crystal	space group	system	method	energy of the first inflection in the boron K-edge XANES in the full core-hole (FCH) approximation [eV]	position of the first B K-edge XANES peak (full core hole) [eV]	X-ray absorption cross section at the first maximum of the boron K edge in the full-core-hole approximation [Mb]	B K-edge XANES main peak position with a full core hole [eV]
BN	P63/mmc, no. 194	element: B, hole: whole	r2SCAN, with a whole hole	191.0	191.4	8.409	191.4